DFT results

(100)-oriented Cu₈Ge surface (No. 139), t_film = 11.4 Å by HSE (remark: doubtful: it includes the strain energy of another functional's geometry) → surface energy per unit area 1.38 J m⁻²